Simulation summary

LuScNi2Sb2 in R3m, (11-20) surface, 8.6 Å film | r2SCAN (remark: doubtful: it includes the strain energy of another functional's geometry) | surface energy 1.5 J m-2
α-magnesium hydride(100), film 11.3 angstroms in thickness | HSE06@PBE | calculated band gap E_g 4.4 eV
AgCd2CCl in P4mm | PBE | a 4.639 Å | c-axis lattice parameter 4.425 Å
MgScGaO4(11-20) in R3m, film 4.9 angstroms in thickness | revTPSS (remark: doubtful: it includes the strain energy of another functional's geometry) | surface energy 1.3 J m-2
B19 TiPt, neutral vacant Pt site, Ti-rich case, periodic cell with 32 atoms | rev-vdW-DF2 (remark: doubtful: it includes the strain energy of another functional's geometry) | ΔE_f 1.4 eV
Ta2Mo2O11 in R-3m | r2SCAN | calculated band gap E_g 3.0 eV
KNaLi2Te2(110) in Pmma, film 7.0 angstroms in thickness | PBE+D3(BJ) | electron affinity (EA) 2.6 eV
Si3C2Ge in P21, neutral Ge on the Si site (site 2 of 3), 24-atom cell, μ_i = μ_i(pure element) | PBEsol | ΔE_f 0.8 eV
3R-MoSe2 in R3m, sheet, 1 layer | HSE06@PBE | calculated minimum vertical band gap 1.946 eV; vs experiment: bulk MoSe2 (P63/mmc): smallest direct gap = 1.57 eV (300 K, A exciton transition energy, exciton binding not added)
ilmenite lithium niobate(10-11), film 17.3 angstroms in thickness | HSE06@PBE | calculated minimum vertical band gap 5.603 eV; vs experiment: bulk LiNbO3 (R3c): smallest direct gap = 3.9 eV (single crystal, 298 K, direct transition)
luzonite-type InGa3As4 | GFN1-xTB (tight binding) | cell volume per atom 24 Å³ per atom
MgTiB4 in P6/mmm, C substituting for B, 6.25% C | LDA | a 2.982 Å | c-axis lattice parameter 6.744 Å | avg. dopant–NN distance (3 neighbors) 1.678 Å | lattice volume change on a per-atom basis -1.179 %
tetragonal hafnium oxide | PW91 (remark: doubtful: it includes the strain energy of another functional's geometry) | E_form -3.6 eV atom⁻¹; vs experiment: HfO2 (monoclinic, P21/c): formation enthalpy = -1140 kJ/mol (298 K)
Tl3AsSeS2 in Cm | PET-OMAD-S (machine-learned potential) | θ_D from elastic constants 127.5 K
tin diselenide, neutral vacant Sn site in a sheet, Sn-rich case, periodic cell with 36 atoms | PBE+D3(BJ) (remark: doubtful: it includes the strain energy of another functional's geometry) | ΔE_f 4.8 eV
ScIn2Ga3Al6P12 in P1 | LDA | alloy formation enthalpy from the Pm parent compounds InGaAl2P4 and ScGaAl2P4 -0.185 meV atom⁻¹ | hole conductivity effective mass (directional harmonic mean) 0.440 mₑ
akimotoite (MgSiO3) in R-3, (10-11) surface, 8.0 Å film | PBE | mean nearest-neighbor separation 1.781 Å | film thickness measured between the outermost atomic centers 7.487 Å | shortest nearest-neighbor distance 1.634 Å
HZn2AsO5 in P-1, Si substituting for As, 1 in 4 | r²SCAN+D4 (remark: doubtful) | total magnetization of the cell 1 μB
Sc3InGa2N6 in C2 | PBE | E_form -0.8 eV atom⁻¹
lead(II) oxide in Pmn21 | r²SCAN+D3(BJ) (remark: doubtful) | electron effective mass m* 0.30 mₑ
LuIn3 in Pm-3m, (111) surface, 5.2 Å film | PBEsol | mean nearest-neighbor separation 3.018 Å | film thickness measured between the outermost atomic centers 2.874 Å | shortest nearest-neighbor distance 3.003 Å
ZrTiN2 in R-3m, (11-20) surface, 4.7 Å film | PBE (remark: doubtful) | DOS near E_F (about ±0.2 eV) 0.561 states/eV per atom
LaRhSi3(100) in I4mm, film 6.4 angstroms in thickness | PBEsol | work function φ 4.0 eV
Ge2SbAsTe5 in P3m1, neutral vacant Te site (next to 3 As), 36-atom cell, μ_i = μ_i(pure element) | rev-vdW-DF2 | ΔE_f 1.5 eV
Y2Sc4AlN7 in Imm2 | PBE | a 3.233 Å | lattice constant b 4.634 Å | c-axis lattice parameter 22.69 Å | calculated density 4.715 g/cm³ | mean nearest-neighbor separation 2.240 Å | mean nearest-neighbour (NN) distance of yttrium for a coordination number of 6 2.340 Å
CuSnO2 in P4mm, 2D form, 2-layer slab | PBE+D3(BJ) | mean nearest-neighbor separation 2.027 Å | separation of the outermost nuclei along the surface normal 5.875 Å | mean interlayer spacing ⟨d⟩ 4.328 Å
ScGeBiTe4 in R3m, sheet, 1 layer | rev-vdW-DF2 | calculated band gap E_g 0.9 eV
CsAgO in I4/mmm | MACE-MPA-0 (machine-learned potential) | E_form -0.9 eV atom⁻¹
Al2CS in R3m, Ge substituting for Al (3-fold site), 7.14% Ge | HSE06 | calculated largest eigenvalue gap in the neighborhood of the Fermi level 1.560 eV | calculated electronic gap between occupied and empty levels 0.000 eV
Ge2S3Se in R-3m | LDA | incompressibility 57 GPa
MnFePdNi3Pt2 in Amm2 | MACE-MPA-0 (machine-learned potential) | incompressibility 198 GPa
D022 vanadium trialuminide, Si incorporated on the Al sublattice (site 1 of 2), substituted fraction x = 1/27 | PBE | ΔE_sub 0.2 eV